4H-SiC (P6_3mc), Ge_C defect, hexagonal C position in the 4H lattice, charge q = +2, 2 unpaired e⁻ / DFT-r2SCAN (remark: rough, as its electronic state depends on the k-points; the force constants are rough; sensitive to a small gap between the defect's levels) / stretching force constant between Ge and Si (the nearest Si) 16.5 eV/Å² / stretching force constant between Ge and Si (the 2nd nearest Si) 10.8 eV/Å² / stretching force constant between Ge and Si (the 3rd to 4th nearest Si) 9.8 eV/Å²